Simulation summary

Within optB88-vdW//rev-vdW-DF2, CH3N(CH)CH2* → CH3N(CH)CH* + H* on Mo(110) (remark: not checked against measurements) is found to have a reaction energy (each species adsorbed separately) of -0.34 eV.
the reaction CH3C(C)CHC(CH3)CH2O* → CH3C(C)CHC(CH3)CHO* + H* on Ru(0001) was studied in optB88-vdW//rev-vdW-DF2 (remark: not checked against measurements), where its reaction energy (each species adsorbed separately) equals -0.27 eV.